Calculated properties

amorphous InGaZnO4 (cooled at 3 K/ps), O atom (bonded to 2 In and 2 Zn; 3.55 Å from the defect) at interstitial H (charge -1; as H on metal; nearest metals Zn at 1.8 Å, In at 2.0 Å, Zn at 2.1 Å, Ga at 3.1 Å and Ga at 3.4 Å) | HSE06 on r²SCAN geometries (remark: such values missed their lab check; a learned potential made the glass; usually not the lowest form at this charge; includes a lasting rearrangement of the glass) | C_Q (e²qQ/h) of ¹⁷O: -1.67 MHz
amorphous In-Ga-Zn oxide (In:Ga:Zn = 5:1:6), O atom (bonded to 2 In and 2 Zn; 3.60 Å from the defect) at interstitial H (charge +1; as a hydroxyl; nearest metals Zn at 2.2 Å, Zn at 2.5 Å, In at 2.6 Å, In at 2.7 Å and Ga at 2.9 Å) | DFT (r2SCAN) (remark: such values missed their lab check; a learned potential made the glass) | C_Q (e²qQ/h) of ¹⁷O: 1.27 MHz | electric-field-gradient (EFG) asymmetry η: 0.59
amorphous In-Ga oxide (In:Ga = 1:1), O atom (bonded to 1 In and 3 Ga; 3.75 Å from the defect) at interstitial H (charge +1; as a hydroxyl; nearest metals In at 2.7 Å, In at 2.7 Å, In at 2.7 Å, Ga at 3.0 Å and In at 3.3 Å) | DFT (r2SCAN) (remark: such values missed their lab check; a learned potential made the glass) | C_Q (e²qQ/h) of ¹⁷O: -3.40 MHz | electric-field-gradient (EFG) asymmetry η: 0.66
amorphous indium gallium zinc oxide with an atomic ratio of In:Ga:Zn = 2:1:1, O atom (bonded to 1 In, 2 Ga and 1 Zn at 1.91 to 2.28 Å), quenched structure 2, no defects | r²SCAN with semicore states (remark: such values missed their lab check; a learned potential made the glass; the sign means little, as η is near 1) | C_Q (e²qQ/h) of ¹⁷O: -1.55 MHz
amorphous indium gallium zinc oxide with an atomic ratio of In:Ga:Zn = 1:1:2, O atom (bonded to 1 Ga and 2 Zn at 1.84 to 1.92 Å), quenched structure 5, no defects | LAK on r²SCAN geometries (remark: such values missed their lab check; a learned potential made the glass) | C_Q (e²qQ/h) of ¹⁷O: 5.01 MHz
amorphous indium gallium zinc oxide with an atomic ratio of In:Ga:Zn = 2:2:1, O atom (bonded to 1 In and 2 Ga; 3.81 Å from the defect) at interstitial H (charge +1; as a hydroxyl; nearest metals Ga at 2.4 Å, In at 2.5 Å, Ga at 2.5 Å, Zn at 2.6 Å and Ga at 2.9 Å) | HSE06 on r²SCAN geometries (remark: such values missed their lab check; a learned potential made the glass) | C_Q (e²qQ/h) of ¹⁷O: 4.36 MHz
amorphous In-Ga-Zn oxide (In:Ga:Zn = 3:1:1), O atom (bonded to 2 In and 2 Zn; 2.66 Å from the defect) at an O vacancy (charge 0; the missing O was bonded to 1 In and 3 Zn; nearest metals In at 1.2 Å, Zn at 2.0 Å, Zn at 2.4 Å, Zn at 2.8 Å and Zn at 3.3 Å) | DFT (r2SCAN) (remark: such values missed their lab check; a learned potential made the glass) | C_Q (e²qQ/h) of ¹⁷O: 3.95 MHz | electric-field-gradient (EFG) asymmetry η: 0.81
amorphous In-Ga-Zn oxide (In:Ga:Zn = 1:3:2), O atom (bonded to 2 Ga and 1 Zn at 1.84 to 1.97 Å), defect-free, quenched sample 2 | r²SCAN with semicore states (remark: such values missed their lab check; a learned potential made the glass) | C_Q (e²qQ/h) of ¹⁷O: 5.73 MHz